r²SCAN predicts that trigonal Cs$_6$OS$_2$ in P$\bar{3}$m1, trigonal (at 0.5 GPa) has a calculated E$_g$ (direct) of 2.618 eV.

HLE17 gives rhombohedral As$_2$S$_2$Se in R3m, rhombohedral (+1% biaxial strain in the (0001) plane) a calculated E$_g$ (direct) of 1.111 eV.

HSE predicts that Zn5SeTe4 in Cm (+1% uniaxial strain along [001]) has a calculated E$_g$ (direct) of 2.057 eV.

GW (G0W0@PBEsol) predicts that C4H4O2 in P21 (+2% biaxial strain in the (001) plane) has a calculated E$_g$ (direct) of 6.879 eV.

QSGW predicts that CuPN2 in I-42d (+1.6% biaxial strain in the (100) plane) has a calculated E$_g$ (direct) of 4.272 eV.

GW (G0W0@PBE) predicts that orthorhombic AlGa$_5$P$_2$As$_4$ in Pmm2, orthorhombic has a calculated E$_g$ (direct) of 1.924 eV.

EV93 predicts that tetragonal Hg$_3$BeTe$_4$ in P$\bar{4}$m2, tetragonal has a calculated E$_g$ (direct) of 0.229 eV.

evGW0@r²SCAN predicts that trigonal ordered MgS$_{0.125}$Se$_{0.875}$ in P3m1, trigonal (-4.5% biaxial strain in the (0001) plane, other dimensions held) has a calculated E$_g$ (direct) of 4.745 eV.